DFT results

formula, symmetry, case, theory, remark, result
ZnF₂ bulk phase, P42/mnm, etch reaction ZnF2(s) + 2 NH3(g) → ZnF2(NH3)2(g), r2SCAN+rVV10, -, overall reaction energy per atom removed 1.01 eV
short-circuited VN(111)/Al₀.₆₇Sc₀.₃₃N(0001)/VN(111) capacitor with a wurtzite film and N-terminated electrodes, -, "8 cation planes thick, ordered alloy with zigzag chains of the rarer cation, rock-salt VN strained to fit the film, abrupt single-domain model", PBEsol with a finer k-mesh on r2SCAN+rVV10 geometries, the same calculation in HSE06 missed its lab check; an electrode reconstructed; sensitive to spin, electron barrier (interface that the polarization points away from) 1.92 eV; electron barrier (interface that the polarization points toward) 1.87 eV; hole barrier (interface that the polarization points away from) 0.78 eV; hole barrier (interface that the polarization points toward) 0.83 eV
gas-phase dissociative electron attachment e⁻ + Mo(NtBu)2Br → Mo(NtBu)2 + Br⁻, -, -, PBE0-D3(BJ)//ωB97X-D3(BJ), not checked against measurements; a ground state's spin is unsure, thermochemical threshold energy at 0 K 0.91 eV
Pd₂In₃, No. 164, -, r2SCAN + SOC + Boltzmann transport, the same calculation in r2SCAN missed its lab check, phonon-limited resistivity at 673 K (along a) 18.0 μΩ cm; phonon-limited resistivity at 673 K (along c) 27.7 μΩ cm; phonon-limited resistivity at 673 K (averaged over directions) 20.4 μΩ cm
the aqueous oxidation of the Si-H bond of SiHF2-H by peracetic acid, -, "3 further explicit waters, etchant at 1 mol/L, multistep oxidation", PBE0-D3(BJ)/SMD//B3LYP-D4, this method missed its lab check, "Gibbs energy of the reactant complex relative to the separated reactants (25 °C) 28.2 kJ/mol; Gibbs energy of the first transition state relative to the separated reactants (Si-O forms and H transfer, 25 °C) 25.2 kJ/mol; Gibbs energy of the intermediate relative to the separated reactants (adduct, 25 °C) 24.2 kJ/mol; Gibbs energy of the second transition state relative to the separated reactants (H-O forms, Si-H breaks, O-O breaks and H transfer, 25 °C) 58.8 kJ/mol; Gibbs energy of the product complex relative to the separated reactants (25 °C) -436.9 kJ/mol"
bare Mo(110), -, "inhibitor layer of butylphosphonic acid (bound by BuPO3H2 → PC4H10O3* + ½ H2), 1.54 nm² cell", RPBE//r2SCAN+rVV10, r2SCAN+rVV10 missed its lab check on layers' densities and losses, reaction energy per added molecule (from 0 to 0.7 per nm²) -1.25 eV; reaction energy per added molecule (from 0.7 to 1.3 per nm²) -1.00 eV; reaction energy per added molecule (from 1.3 to 2 per nm²) -1.01 eV; reaction energy per added molecule (from 2 to 2.6 per nm²) -1.19 eV; reaction energy per added molecule (from 2.6 to 3.3 per nm²) -1.11 eV; reaction energy per added molecule (from 3.3 to 3.9 per nm²) -1.25 eV
NiSi(001) surface, No. 62, "outer planes as cut: Ni/Si/Si/Ni at depths of 0.0/0.6/1.5/2.1 Å, axes: 5.2 × 3.4 × 5.6 Å", rev-vdW-DF2, not checked against measurements, surface energy 2.55 J/m²
TaC, No. 225, "fluorine atoms randomly occupying carbon lattice sites, 2.9 per 100 lattice sites, or 6% of the C sites, atoms at rest, averaged over directions", r2SCAN + Kubo-Greenwood on PBEsol geometries, not checked against measurements, residual resistivity 51.4 μΩ cm; residual resistivity per defect concentration 18 μΩ cm per % of sites
gas-phase reaction Hf(CH3O)3Cp + B(OH)(OSiH3)2 → Hf(OB(OSiH3)2)(CH3O)3 + CpH, -, second reactant: a molecular model of boron's hydroxyl; surface modeled: silica, transition-state theory with Eckart tunneling on PW6B95-D3(BJ)//ωB97X-D3(BJ), "not checked against measurements; another of the model's groups binds in the highest saddle, which may lie too low; part of the path wasn't followed, so the barrier may be higher", "log10 of the rate constant in cm³ molecule⁻¹ s⁻¹ (100 °C, high-pressure limit) -23.6; log10 of the rate constant in cm³ molecule⁻¹ s⁻¹ (200 °C, high-pressure limit) -22.3; log10 of the rate constant in cm³ molecule⁻¹ s⁻¹ (300 °C, high-pressure limit) -21.3; log10 of the rate constant in cm³ molecule⁻¹ s⁻¹ (400 °C, high-pressure limit) -20.6"
gallium–lutetium neutral-atom pair in isolation, -, lowest electronic state found, scalar-relativistic r2SCAN, -, highest occupied orbital energy (1.4 Å apart) -3.49 eV; highest occupied orbital energy (1.5 Å apart) -4.08 eV; highest occupied orbital energy (1.6 Å apart) -4.03 eV; highest occupied orbital energy (1.8 Å apart) -3.67 eV; highest occupied orbital energy (2 Å apart) -4.20 eV; highest occupied orbital energy (2.2 Å apart) -4.33 eV
a-InGaZnO (In:Ga:Zn = 3:1:1), -, "O atom (bonded to 2 In and 2 Zn; 3.47 Å from the defect) at an O vacancy holding one H (charge +1; as H on metal; the missing O was bonded to 2 In and 1 Zn; nearest metals In at 1.9 Å, In at 2.2 Å, Zn at 3.0 Å, Ga at 3.2 Å and In at 3.7 Å)", r2SCAN, such values missed their lab check; a learned potential made the glass; includes a lasting rearrangement of the glass, quadrupole coupling C_Q of ¹⁷O 2.44 MHz; field-gradient asymmetry η 0.45
gas-phase ion-pair formation e⁻ + 4-CF3C6H4NH2 → C6H6N⁺ (SMILES Nc1cc[c]cc1) + CF3⁻ + e⁻, -, parent molecule: 4-(trifluoromethyl)aniline, r2SCAN-D4//ωB97X-D3(BJ), not checked against measurements, thermochemical threshold energy at 0 K 10.47 eV